Computed values

## NbScMg₂O₆ in #146
SevenNet-0 (machine-learned potential) results
elastic constant C44: 71.80 GPa
polycrystalline Poisson's ratio ν (Hill average): 0.300
polycrystalline longitudinal sound velocity: 7.806 km s⁻¹
speed of sound (shear waves, polycrystal): 4.176 km s⁻¹
elastic-constant Debye temperature TD: 617.3 K

## Mg2PN3 in Cmc21, +1% uniaxial strain along [001], other dimensions held
SCAN+rVV10 results
energy relative to the unstrained structure: 0.570 meV/atom
tension-positive uniaxial stress: 2.124 GPa

## ZnCdAu₂ in #123
DFT-LDA results
average DOS within approximately ±0.2 eV of the Fermi level: 0.226 states/eV per atom

## W₂InScO₈ in #164, P = 2 GPa
GGA-PBEsol results
computed lowest direct band-gap energy E_dir: 2.886 eV

## NbTaC₂ in #141
HSE06 hybrid DFT results
computed band-gap energy: 0.00 eV

## Fe₂NaIO₆ in #146
MVS results
computed band-gap energy: 1.87 eV

## Ga2Al3PBi4 in R3m
GGA-PBEsol results
cell volume per atom: 29.3 Å³ per atom

## AlNi₂Mo in #123
GGA-PBEsol results
average DOS within approximately ±0.2 eV of the Fermi level: 0.768 states/eV per atom
mean carrier speed at the Fermi energy: 3.865 10⁵ m/s
Hill-averaged shear modulus GH: 99.45 GPa
E_Hill: 258.5 GPa
elastic constant C11: 344.9 GPa
elastic constant C12: 126.6 GPa

## Cd4ZnTe5 in I-4m2
GGA-PBEsol results
elastic-constant Debye temperature TD: 170.2 K

## AcK₂SbS₄ in #10
r2SCAN meta-GGA results
mean distance d_avg of the 6 nearest atoms from the S site: 3.075 Å

## AlZn₂AgS₂O₂ in #42
DFT-LDA results
remark: doubtful: the gap is so narrow that the bands may be crossed or inverted
computed band-gap energy: 0.09 eV

## CrMn2Ni in P4/mmm
r2SCAN meta-GGA results
remark: doubtful; without LO-TO splitting
highest phonon wavenumber at q = 0 (without LO–TO splitting): 254 cm-1

## B-type Sc2O3 in C2/m, +0.75% uniaxial strain along [001]
HISS results
computed lowest direct band-gap energy E_dir: 6.386 eV
measured: unstrained Sc2O3 (cubic, Ia-3): band gap 6.0 eV

## ZrHf₃Cl₈ in #160
r2SCAN+rVV10 results
effective mass of electrons: 0.66 m_e

## VCu₃Se₃Te in #160, constrained to the Cu₃VS₃Te lattice
GGA-PBEsol results
remark: without LO-TO splitting
highest phonon wavenumber at q = 0 (without LO–TO splitting): 350 cm-1

## RhSrKF₆ in #149, +1.5% (11-20) biaxial strain, out-of-plane dimension fixed
r2SCAN meta-GGA results
remark: without LO-TO splitting
highest phonon wavenumber at q = 0 (without LO–TO splitting): 515 cm-1

## HfScP₂ in #166
GGA-PBEsol results
elastic constant C13: 89.99 GPa
elastic constant C33: 199.0 GPa
elastic constant C44: 108.5 GPa
Drude ħω_p (rms average over x, y and z): 5.522 eV
free-carrier plasma energy in the ab plane: 5.635 eV
intraband plasma frequency ωp (E ∥ c): 5.290 eV

## LiH in Fm-3m
GW (G0W0 from PBE) results
computed band-gap energy: 4.78 eV

## Cu2InGaO4 in P-6m2
PET-MAD-S 1.6 (machine-learned potential) results
remark: without LO-TO splitting
highest phonon wavenumber at q = 0 (without LO–TO splitting): 730 cm-1

## PdGeSe4 in P2/m
vdW-DF-cx results
cell volume per atom: 22.2 Å³ per atom

## Zr₂CaSrO₆ in #44
HSE03+SOC results
elastic-constant Debye temperature TD: 577.0 K

## Zn₂Be₂CdSe₅ in #160
GGA-PBEsol results
hole conductivity effective mass (directional harmonic mean): 0.422 m_e

## SnZr₅ in #65
HSE06 hybrid DFT results
remark: doubtful: the average over energy may be far from the value at the Fermi level itself, and can even change the other way
average DOS within approximately ±0.2 eV of the Fermi level: 0.735 states/eV per atom

## ScZr₃Y₄P₄ in #12
r2SCAN meta-GGA results
computed band-gap energy: 0.00 eV

## Rb₂CsAt₃ in #164
GGA-PBEsol results
hole conductivity effective mass (directional harmonic mean): 0.889 m_e
Hill-averaged shear modulus GH: 4.36 GPa
E_Hill: 11.38 GPa
elastic constant C11: 15.40 GPa
elastic constant C12: 5.37 GPa

## GaPdRuZr in #119
PET-OMat-S (machine-learned potential) results
ΔEf: -0.62 eV/atom

## HgCdMg₂S₂Se₂ in #25, (010) in-plane biaxial strain of -1.5%
r2SCAN meta-GGA results
energy relative to the unstrained structure: 2.972 meV/atom
average in-plane stress (tensile positive): -1.221 GPa

## In₅As₄Sb in #82
r2SCAN+SOC results
cell volume per atom: 29.7 Å³ per atom

## VW₃C₄ in #38
PET-MAD-S 1.6 (machine-learned potential) results
Hill-averaged shear modulus GH: 246.3 GPa
E_Hill: 584.2 GPa
polycrystalline Poisson's ratio ν (Hill average): 0.186
polycrystalline longitudinal sound velocity: 6.944 km s⁻¹
speed of sound (shear waves, polycrystal): 4.312 km s⁻¹
elastic-constant Debye temperature TD: 652.7 K

## Al₄CuRh₅ in #123
GGA-PBEsol results
elastic constant C33: 326.8 GPa
elastic constant C44: 121.0 GPa
polycrystalline Poisson's ratio ν (Hill average): 0.283
polycrystalline longitudinal sound velocity: 6.375 km s⁻¹
speed of sound (shear waves, polycrystal): 3.505 km s⁻¹
elastic-constant Debye temperature TD: 494.6 K

## C16 CuAl₂
vdW-DF-C09 results
average DOS within approximately ±0.2 eV of the Fermi level: 0.342 states/eV per atom

## CrAuS₂ in #166, (10-10) in-plane biaxial strain of -2%
r2SCAN50 results
computed band-gap energy: 4.47 eV